HSE06 predicts that Y2NiN2 in I4/mmm (remark: doubtful: it includes the strain energy of another functional's geometry) has a formation energy per atom of -1.43 eV per atom.
HSE06 predicts that a (100)-oriented BeZn4S5 surface in I-4m2 (d_slab = 7.4 Å) (remark: doubtful: it includes the strain energy of another functional's geometry) has a surface energy of 0.47 J m⁻².
mBEEF predicts that Au substituting for Pt in Hf6PtGe2 in P31m (1 in 6) has an electronic DOS in a window of about ±0.4 eV centered on the Fermi energy of 0.859 states/eV per atom.
vdW-DF3-opt2 gives a rhenium atom occupying a titanium lattice site in Ti4Co7Ge6 in Im-3m (site fraction 1/8) a substitutional energy of 2.85 eV.
r²SCAN gives a (001)-oriented epsilon-FeSi surface (d_slab = 8.8 Å) a maximum site-projected spin moment of 2.540 Bohr magnetons.
PET-OMat-S (machine-learned potential) predicts that a neutral hafnium vacancy defect (next to 4 C and 2 N) in HfZrCN in I-4m2 (32 atoms per supercell, pure elements as reference) has a ΔEf of 5.89 eV.
HSE06 gives a neutral rhodium vacancy defect in TiRhAs in P31m (27 atoms per supercell, pure elements as reference) (remark: doubtful: it includes the strain energy of another functional's geometry) a ΔEf of 2.01 eV.
LDA predicts that a neutral silicon-on-copper antisite defect (6-fold site) in CaCu6Si2 in P4/mmm (36 atoms per supercell, pure elements as reference) (remark: doubtful: it includes the strain energy of another functional's geometry) has a ΔEf of 0.02 eV.
HSE06+D3(BJ) predicts that a neutral sulfur vacancy defect (site 3 of 6) in HfNbPtS6 in P3m1 (periodic cell with 36 atoms) has an electronic DOS in a window of about ±0.4 eV centered on the Fermi energy of 0.087 states/eV per atom.
r²SCAN predicts that Al4Ti3C6 in R-3m has an electronic DOS in a window of about ±0.4 eV centered on the Fermi energy of 0.154 states/eV per atom.
r²SCAN gives Sr3Cu3Zn8 in Immm an electronic DOS in a window of about ±0.4 eV centered on the Fermi energy of 0.426 states/eV per atom.
LDA predicts that a (010)-oriented Ca3Ni2Sn4 surface in C2/m (d_slab = 9.1 Å) (remark: doubtful: it includes the strain energy of another functional's geometry) has a surface energy of 1.02 J m⁻².